Computed values

Calculations on gaseous Ir(dmae) (name: (2-dimethylaminoethoxo)iridium) with binary-encounter-Bethe (BEB) theory on G0W0 levels//ωB97X-D3(BJ) (remark: not checked against measurements) yield a total electron-impact ionization cross section at 8 eV of 1.36 Å², a total electron-impact ionization cross section at 10 eV of 3.23 Å², a total electron-impact ionization cross section at 12 eV of 5.14 Å², a total electron-impact ionization cross section at 15 eV of 8.05 Å², a total electron-impact ionization cross section at 20 eV of 13.2 Å² and a total electron-impact ionization cross section at 30 eV of 20.3 Å².

Calculations on gaseous Ru(Me-amd)(CO)2 (name: dicarbonyl(N,N'-dimethylacetamidinato)ruthenium) with binary-encounter-Bethe (BEB) theory on G0W0 levels//ωB97X-D3(BJ) (remark: not checked against measurements) yield a total electron-impact ionization cross section at 8 eV of 0.0905 Å², a total electron-impact ionization cross section at 10 eV of 0.924 Å², a total electron-impact ionization cross section at 12 eV of 2.34 Å², a total electron-impact ionization cross section at 15 eV of 4.80 Å², a total electron-impact ionization cross section at 20 eV of 10.7 Å² and a total electron-impact ionization cross section at 30 eV of 19.3 Å².

With binary-encounter-Bethe (BEB) theory on G0W0 levels//ωB97X-D3(BJ), we obtain for gaseous Zr(NH2) (name: amidozirconium) (remark: not checked against measurements; a ground state's spin is unsure) a total electron-impact ionization cross section at 8 eV of 1.55 Å², a total electron-impact ionization cross section at 10 eV of 3.07 Å², a total electron-impact ionization cross section at 12 eV of 4.41 Å², a total electron-impact ionization cross section at 15 eV of 6.00 Å², a total electron-impact ionization cross section at 20 eV of 7.87 Å² and a total electron-impact ionization cross section at 30 eV of 9.64 Å².

With binary-encounter-Bethe (BEB) theory on G0W0 levels//ωB97X-D3(BJ), we obtain for gaseous Zr(NEtMe) (name: (ethylmethylamido)zirconium) (remark: not checked against measurements; a ground state's spin is unsure) a total electron-impact ionization cross section at 8 eV of 1.99 Å², a total electron-impact ionization cross section at 10 eV of 3.76 Å², a total electron-impact ionization cross section at 12 eV of 5.31 Å², a total electron-impact ionization cross section at 15 eV of 7.52 Å², a total electron-impact ionization cross section at 20 eV of 11.2 Å² and a total electron-impact ionization cross section at 30 eV of 15.7 Å².

With binary-encounter-Bethe (BEB) theory on G0W0 levels//ωB97X-D3(BJ), we obtain for gaseous Cu(OH)(Me-amd) (name: (N,N'-dimethylacetamidinato)(hydroxo)copper) (remark: not checked against measurements) a total electron-impact ionization cross section at 8 eV of 0.00222 Å², a total electron-impact ionization cross section at 10 eV of 0.329 Å², a total electron-impact ionization cross section at 12 eV of 1.06 Å², a total electron-impact ionization cross section at 15 eV of 2.68 Å², a total electron-impact ionization cross section at 20 eV of 6.61 Å² and a total electron-impact ionization cross section at 30 eV of 12.6 Å².

Calculations on gaseous Cu(dmae)2 (name: bis(2-dimethylaminoethoxo)copper) with binary-encounter-Bethe (BEB) theory on Hartree-Fock orbitals with an ωB97M-V threshold (remark: not checked against measurements; its ionization threshold is unsure) yield a total electron-impact ionization cross section at 8 eV of 0.0528 Å², a total electron-impact ionization cross section at 10 eV of 0.214 Å², a total electron-impact ionization cross section at 12 eV of 0.969 Å², a total electron-impact ionization cross section at 15 eV of 2.95 Å², a total electron-impact ionization cross section at 20 eV of 8.51 Å² and a total electron-impact ionization cross section at 30 eV of 17.6 Å².

With binary-encounter-Bethe (BEB) theory on G0W0 levels//ωB97X-D3(BJ), we obtain for gaseous W(CO)5(SMe2) (name: pentacarbonyl(dimethyl sulfide)tungsten) (remark: not checked against measurements) a total electron-impact ionization cross section at 8 eV of 0.269 Å², a total electron-impact ionization cross section at 10 eV of 1.57 Å², a total electron-impact ionization cross section at 12 eV of 2.96 Å², a total electron-impact ionization cross section at 15 eV of 5.22 Å², a total electron-impact ionization cross section at 20 eV of 11.6 Å² and a total electron-impact ionization cross section at 30 eV of 21.3 Å².

With binary-encounter-Bethe (BEB) theory on G0W0 levels//ωB97X-D3(BJ), we obtain for gaseous Pt(MeCp)Me3 (name: trimethyl(methylcyclopentadienyl)platinum) (remark: not checked against measurements) a total electron-impact ionization cross section at 8 eV of 0.0123 Å², a total electron-impact ionization cross section at 10 eV of 0.946 Å², a total electron-impact ionization cross section at 12 eV of 2.56 Å², a total electron-impact ionization cross section at 15 eV of 6.33 Å², a total electron-impact ionization cross section at 20 eV of 13.7 Å² and a total electron-impact ionization cross section at 30 eV of 23.9 Å².

Calculations on gaseous MnCp(CO)2(N2) (name: dicarbonyl(cyclopentadienyl)(dinitrogen)manganese) with binary-encounter-Bethe (BEB) theory on Hartree-Fock orbitals with an ωB97M-V threshold (remark: not checked against measurements) yield a total electron-impact ionization cross section at 8 eV of 0.0717 Å², a total electron-impact ionization cross section at 10 eV of 0.526 Å², a total electron-impact ionization cross section at 12 eV of 1.34 Å², a total electron-impact ionization cross section at 15 eV of 2.60 Å², a total electron-impact ionization cross section at 20 eV of 5.90 Å² and a total electron-impact ionization cross section at 30 eV of 12.4 Å².

Calculations on gaseous W(NH2)3 (name: triamidotungsten) with binary-encounter-Bethe (BEB) theory on G0W0 levels//ωB97X-D3(BJ) (remark: not checked against measurements) yield a total electron-impact ionization cross section at 8 eV of 0.143 Å², a total electron-impact ionization cross section at 10 eV of 1.02 Å², a total electron-impact ionization cross section at 12 eV of 2.42 Å², a total electron-impact ionization cross section at 15 eV of 4.50 Å², a total electron-impact ionization cross section at 20 eV of 7.90 Å² and a total electron-impact ionization cross section at 30 eV of 12.2 Å².

Calculations on gaseous GeMe3(NEt2) (name: (diethylamino)trimethylgermane) with binary-encounter-Bethe (BEB) theory on G0W0 levels//ωB97X-D3(BJ) (remark: not checked against measurements) yield a total electron-impact ionization cross section at 8 eV of 0.0260 Å², a total electron-impact ionization cross section at 10 eV of 0.407 Å², a total electron-impact ionization cross section at 12 eV of 1.22 Å², a total electron-impact ionization cross section at 15 eV of 3.96 Å², a total electron-impact ionization cross section at 20 eV of 10.5 Å² and a total electron-impact ionization cross section at 30 eV of 19.7 Å².

Calculations on gaseous MoCl(NMe2) (name: chloro(dimethylamido)molybdenum) with binary-encounter-Bethe (BEB) theory on G0W0 levels//ωB97X-D3(BJ) (remark: not checked against measurements) yield a total electron-impact ionization cross section at 8 eV of 0.0303 Å², a total electron-impact ionization cross section at 10 eV of 0.660 Å², a total electron-impact ionization cross section at 12 eV of 1.85 Å², a total electron-impact ionization cross section at 15 eV of 4.28 Å², a total electron-impact ionization cross section at 20 eV of 8.36 Å² and a total electron-impact ionization cross section at 30 eV of 13.7 Å².